## PdCu$_4$Al$_2$ [I4/mmm], wavelength: 800, thickness: 10
PBEsol results
CIELAB b*: 18
C*: 18
total solar absorptance of a smooth, flat surface: 26 %
visible light transmission (VLT) at 10 nm film thickness: 43 %
photon-energy span of the hyperbolic band: 0.00 eV
ΔR between polarizations at 800 nm: 5 points